Calculated properties

RPBE//rev-vdW-DF2 run on CHCHCCO* → CHCHC* + CO* on Rh(100) (remark: not checked against measurements) finished: reaction energy E_rxn, non-interacting separate adsorbates = -0.62 eV